| Crystal | Symmetry | System | Method | Remark | Change in unrelaxed cleavage energy per Ti atom with respect to the pristine crystal [eV] | Peak cohesive stress in unrelaxed cleavage, approximated by the stress at r2SCAN's peak-stress opening [GPa] | Relative shift of the maximum traction from the pure-crystal value, estimated at the opening of maximum traction in r2SCAN [%] |
|---|---|---|---|---|---|---|---|
| Ru | P63/mmc | cleavage through a sheet of Ti on Ru sites in the (0001) plane, 3.95 Ti per nm² or 1 per 4 primitive cells of the plane, neutral cell, cut between atomic planes 2.13 Å apart | RPBE on rescaled r2SCAN geometries | not checked against measurements | -0.17 | 33.1 | -5.1 |